First-principles data

P-4m2 HgCdTe2(001) [zincblende (100)] on P4/nmm Bi2OS2(001)
functional: r²SCAN+rVV10 with HSE06 band edges
valence offset (film less substrate): 0.717 eV
conduction offset (film less substrate): 0.210 eV

cubic ZrO₂(111)/SrZn₂P₂(0001)
functional: r²SCAN+rVV10 with HSE06 band edges
valence offset (film less substrate): -3.70 eV
conduction offset (film less substrate): -0.150 eV